Calculated properties

At the PBEsol level, NaRhS2 (space group P-3m1) (remark: without LO-TO splitting) shows a highest phonon wavenumber at q = 0 (without LO–TO splitting) of 327 cm⁻¹.
At the PBEsol level, KGeSb (space group P63mc) shows a VRH shear modulus G of 17.79 GPa, a Hill-averaged Young's modulus of 44.22 GPa, an elastic tensor component C11 of 59.52 GPa, an elastic tensor component C12 of 18.64 GPa and an elastic tensor component C13 of 15.28 GPa.
At the r2SCAN level, HfNiPtPd (space group Pmmm) shows an electrical resistivity at 300 K of 10.9 μΩ·cm.
According to PBEsol, TaNbPt2Pd8 (space group C2/m) (uniaxially strained by +4.5% along [100]) has a lowest zone-centre optic mode frequency (negative when imaginary) of 54.21 cm⁻¹.
According to r²SCAN+rVV10, SrCoSi6 (space group P4/mmm) (fixed SrCoAl6 cell) (remark: doubtful: a control may not isolate what it is meant to, or may not be quite as described) has a mean density of states in a window of roughly ±0.2 eV centred on E_F of 0.284 states/eV per atom.
At the PET-OMat-S (machine-learned potential) level, Mg6PtAg (space group I4/mmm) shows a lowest zone-centre optic mode frequency (negative when imaginary) of 46.79 cm⁻¹.
At the HSE06 level, NaBO2 (space group Cc) shows a theoretical lowest direct bandgap of 6.025 eV.
According to HSE06, In4NP2As (space group P3m1) has a theoretical electronic band gap of 0.00 eV.
According to r²SCAN+D3(BJ)-ATM+SOC, Ti3HfC3N (space group Amm2) has a mean atomic volume of 10.5 Å3/atom.
At the r2SCAN level, NiAuSn2 (space group P-3m1) shows a lowest zone-centre optic mode frequency (negative when imaginary) of 85.21 cm⁻¹.
According to vdW-DF3-opt1, CdSiF6 (space group R-3) has a theoretical electronic band gap of 4.97 eV.
According to PBEsol, YPdCd4 (space group F-43m) has a lowest zone-centre optic mode frequency (negative when imaginary) of -29.67 cm⁻¹.
At the HISS+SOC level, Sr4SeS3 (space group Cmmm) shows a theoretical electronic band gap of 3.62 eV.
At the r2SCAN level, PbRu2O6 (space group P-31m) (remark: without LO-TO splitting) shows a highest phonon wavenumber at q = 0 (without LO–TO splitting) of 626 cm⁻¹.
At the PBEsol level, MnNi7 (space group Fm-3m) (-0.75% (001) biaxial strain) shows a lowest zone-centre optic mode frequency (negative when imaginary) of 143.1 cm⁻¹.
At the AM05 level, BaBi2Al2O7 (space group R32) shows a mean atomic volume of 18.1 Å3/atom.
According to PBEsol, PbGeSe2 (space group P4/nmm) has a theoretical lowest direct bandgap of 0.265 eV.
At the GFN1-xTB (tight binding) level, TiO (space group P-6m2) (remark: without LO-TO splitting) shows a highest phonon wavenumber at q = 0 (without LO–TO splitting) of 367 cm⁻¹.
According to TASK, Ti3Pt3Ge2C (space group I-4m2) has an average electron effective mass of 0.34 mₑ.
At the LDA level, ScTaTiFe3 (space group I4/mmm) shows a mean density of states in a window of roughly ±0.4 eV centred on E_F of 0.645 states/eV per atom.
According to PBEsol, V2In (space group I4/mmm) (-3% (001) biaxial strain) has a mean density of states in a window of roughly ±0.2 eV centred on E_F of 0.662 states/eV per atom, a Fermi velocity averaged over the Fermi surface of 3.707 10⁵ m/s, a ΔE vs. the undeformed cell of 26.43 meV/atom and an average in-plane stress (tensile positive) of -9.332 GPa.
At the SevenNet-0 (machine-learned potential) level, AgNi2In (space group P63/mmc) shows a VRH shear modulus G of 19.44 GPa, a Hill-averaged Young's modulus of 55.14 GPa, an elastic tensor component C11 of 141.5 GPa, an elastic tensor component C12 of 114.6 GPa, an elastic tensor component C13 of 77.70 GPa and an elastic tensor component C33 of 182.9 GPa.
According to r2SCAN, TaNbPd4 (space group C2/m) has a mean density of states in a window of roughly ±0.4 eV centred on E_F of 0.595 states/eV per atom, a highest phonon frequency at q = 0 for the cell used in the calculation of 212.4 cm⁻¹ and a formation energy referenced to the Immm phases of TaPd2 and NbPd2 of 1.360 meV/atom.
At the LAK level, MgZnSe2 (space group P3m1) shows an average electron effective mass of 0.18 mₑ.